First-principles data

| compound | symmetry | case | functional | electronic DOS in a window of about ±0.2 eV centered on the Fermi energy [states/eV per atom] |
|---|---|---|---|---|
| Cu2Al3 | Immm, no. 71 | (001) surface, 20.8 Å film | PBEsol | 0.309 |